compound, system, theory, remark, initial-state O 1s core-level binding energy shift relative to the O average in the defect-free film [eV], initial-state chemical shift of the O 1s XPS binding energy from the same atom's defect-free value [eV]
amorphous InGaZnO4 (cooled at 270 K/ps), "O atom (bonded to 1 In and 2 Ga; 2.79 Å from the defect) at an O vacancy holding two H (charge +2; as one H on metal and a hydroxyl; the missing O was bonded to 1 In, 1 Ga and 2 Zn; nearest metals Ga at 1.8 Å, In at 2.1 Å, Zn at 2.4 Å, Zn at 2.5 Å and In at 3.5 Å)", DFT-r2SCAN, "not checked against measurements; a learned potential made the glass; without the cell's charged background, about 0.2 eV higher per unit of positive charge; with the core hole its sign may differ", 0.90, 0.29